Compound & Space group & Case & Method & V/N [Å³ per atom] \\
\hline
AlB₃P₂As₂ & P3m1, #156 & (0001) plane strained biaxially by -2% & HSE06 hybrid DFT & 14.0 \\
Sn₄TeSeS₆ & R3m, #160 & - & PET-OMAD-S (machine-learned potential) & 24.4 \\
Cd₄K₂RbCsAs₄ & C2/m, #12 & -1.2% axial strain in the [001] direction & r2SCAN meta-GGA & 31.6 \\
Rb2MoH4Br2 & I4/mmm & - & BEEF-vdW & 24.6 \\